Calculated properties

We ran DFT-HSE06 on Sr₂ZrO₂Se₂ in I4/mmm, #139 (constrained to the Sr₂ZrO₂S₂ lattice) and found that its nearest-neighbor distance averaged over all atoms is 2.478 Å and its average distance from the Se site to its first coordination shell is 2.662 Å.